B2GP-PLYP-D3(BJ)//ωB97X-D3(BJ) gives electron-induced dipolar dissociation (DD) of an isolated LuI molecule into Lu⁺ and I⁻ (remark: not checked against measurements) a thermochemical threshold at 0 K of 6.46 eV.